DFT results

| Formula | Case | Functional | Remark | ΔG<sub>rxn</sub> (25 °C, gas-phase byproduct, each gas at 1 bar) [eV] | ΔG<sub>rxn</sub> (400 °C, gas-phase byproduct, each gas at 1 bar) [eV] | ΔG<sub>rxn</sub> (900 °C, gas-phase byproduct, each gas at 1 bar) [eV] |
|---|---|---|---|---|---|---|
| Si<sub>44</sub>N<sub>62</sub>H<sub>26</sub> model of a-SiN:H with 20% hydrogen content | reaction Si-H + NH3 → Si-NH2 + H2 of one molecule with one Si-H bond, at one 1.46 Å bond picked as typical, with the attacked Si bonded to 1 H and 3 N, and the leaving H to 1 Si | r²SCAN+rVV10 | this method missed its lab check on reaction energies; the glass is a bond-switching model | -0.48 | -0.39 | -0.31 |